| Crystal | Space group | System | Functional | Magnetic moment per atom [μB/atom] |
|---|---|---|---|---|
| trigonal BaFeRhO6 | P312, #149 | at 4.5 gigapascals | DFT-LDA | 0.12 |